Within PBEsol on HSE06 geometries, the Li(Ga)–Liᵢ center in hexagonal GaN (charge 0, spin 1/2, about Cs symmetry, nucleus: Ga with 4 N at 1.93 to 1.96 Å, 1.94 Å from the atom with the most spin) is found to have a ⁶⁹Ga nuclear quadrupole coupling eQV_zz/h of 12.1 MHz and a spin density integrated over the atom's Voronoi cell of -0.003 electrons.